{"compound": "[Sn(HO₂)(OH)₅]²⁻ dianion in the aqueous phase", "system": "octahedral, singlet, ligand bound by 1 O, protonated at O; ligand, in any protonation state: peroxide", "method": "B3LYP-D4/C-PCM with no outer waters", "Sn–O(ligand) bond length [Å]": 2.158, "d_min(Sn–OH) [Å]": 2.071, "greatest tin–oxygen distance to coordinated OH⁻ [Å]": 2.116}